| Crystal | Space group | Case | Functional | Remark | Work function [eV] |
|---|---|---|---|---|---|
| MnCo2Ga3 (110) | P4/mmm | 5.9 Å thin film | HSE | doubtful | 4.37 |